Simulation summary

1. BaScAuS3 (P21/m), neutral Au vacancy, 48-atom cell: PBEsol calculated widest gap near the Fermi level 0.274 eV, calculated gap between filled and empty levels 0.000 eV
2. ZrTiAg (P4/nmm): SevenNet-l3i5 (machine-learned potential) elastic constant C44 41.15 GPa, Poisson's ratio (Hill average) 0.379, longitudinal speed of sound in a polycrystal 4.674 km/s, transverse speed of sound in a polycrystal 2.066 km/s, elastic Debye temperature 258.8 K
3. PbAl2TiO6 (C2/c), (001) surface, 8.3 Å film: PBEsol electron affinity 3.70 eV
4. La₆IrSn₂ (P-62m): PBEsol lowest optical phonon at the zone centre (negative if imaginary) 31.24 cm⁻¹
5. Hf₃TiIn(001) surface (Cmcm), 8.7 Å film: PET-OMAD-S (machine-learned potential) surface energy 1.56 J/m²
6. CoTe₂ (C2/m): HSE06 density of states within about 0.2 eV of the Fermi level 0.239 states/eV per atom
7. Co4Ni3 (Immm): EAM (force field) volume 11.9 Å³ per atom
8. MgCdZnS₃(100) surface (Imm2), 7.9 Å film: TASK ionization potential 6.36 eV
9. SnGe₂Se₂Te (P3m1): r2SCAN energy of formation -0.19 eV per atom
10. TiTaCN (R3m), B substituting for C, 1 in 7: r2SCAN lattice constant a 3.092 Å, lattice constant c 15.23 Å, mean distance from the doped site to its 6 nearest neighbours 2.180 Å, change in volume per atom 0.616 %
11. AgNCO (R-3): r2SCAN calculated widest gap near the Fermi level 3.315 eV, calculated gap between filled and empty levels 3.315 eV
12. Hf₂Zr₃N₄ (P-3m1), neutral Zr vacancy (6-fold site), 36-atom cell, from the pure elements: HSE06 (remark: doubtful: it includes the strain energy of another functional's geometry) defect formation energy 2.20 eV
13. ZrVI₆ (P-31m), neutral Ar interstitial, 24-atom cell, from the pure elements: r²SCAN+D3(BJ) (remark: not the ground state) defect formation energy 1.41 eV
14. BaAl₂Ge₂ (I4/mmm), Si substituting for Ge, 1 in 10: PBEsol lattice constant a 4.267 Å, lattice constant c 12.40 Å, mean distance from the doped site to its 4 nearest neighbours 2.553 Å, change in volume per atom -0.571 %
15. Ca₆O₅F(010) surface (C2/m), 5.1 Å film: PBEsol density of states within about 0.2 eV of the Fermi level 0.205 states/eV per atom
16. TaIr (Pmma), W substituting for Ir (site 1 of 2), 8.33% W: HISS density of states within about 0.4 eV of the Fermi level 0.522 states/eV per atom
17. scheelite-type BaWO4 (I41/a), Ir substituting for W, 1 in 4: DD-RSH-CAM calculated gap between filled and empty levels 3.675 eV, net spin moment of the cell 1 μB, largest spin moment on one atom 0.493 μB
18. TlOCl (Pmmn), freestanding sheet, 1 layer: HSEsol ionization potential 8.40 eV
19. RuIr₃(11-20) surface (R-3m), 12.1 Å film: r2SCAN work function 4.74 eV
20. Hf₃Zr₃NbN₈ (R-3m): r2SCAN density of states within about 0.4 eV of the Fermi level 0.305 states/eV per atom
21. Mn2Rh3Sb (P-3m1): r2SCAN volume 15.0 Å³ per atom
22. Nb2Rh (I4/mcm), (101) surface, 8.0 Å film: r²SCAN+SOC (remark: doubtful: it includes the strain energy of another functional's geometry) surface energy 2.52 J/m²
23. RbSnCl2I (P-1), neutral Rb interstitial, 30-atom cell: r2SCAN net spin moment of the cell 1 μB, largest spin moment on one atom 0.166 μB
24. ZnAlNO (Pmc2₁), As substituting for O, 1 in 8: HSE06 (remark: doubtful) calculated widest gap near the Fermi level 0.941 eV
25. Pd2Bi (Cmc21), (010) surface, 18.2 Å film: MS-B86bl work function 4.20 eV
26. Na4CdAs2 (R-3m), (11-20) surface, 7.7 Å film: HSE06 mean distance to the nearest neighbour 2.717 Å, distance between the film's outermost nuclei 5.473 Å, shortest distance between two atoms 2.480 Å
27. Ir2CuZn5 (I4/mmm): HSE06 (remark: doubtful) density of states within about 0.4 eV of the Fermi level 0.270 states/eV per atom
28. MgGa₅(100) surface (C2/m), 9.1 Å film: TASK (remark: doubtful) density of states within about 0.2 eV of the Fermi level 0.255 states/eV per atom
29. HgBr₂ (P-3m1), freestanding sheet, 2 layers: HSE06+D3 ionization potential 7.73 eV
30. SrTa₄O₁₁ (P6₃22), Cu substituting for Ta (site 1 of 2), 1 in 8: PBEsol substitution energy 12.37 eV
31. BeCdHg6Se8 (P-42m), neutral H interstitial, 32-atom cell: PBEsol largest shift of a host atom 0.677 Å
32. VCr₂Mn(100) surface (I4/mmm), 6.0 Å film: r2SCAN (remark: doubtful) work function 4.75 eV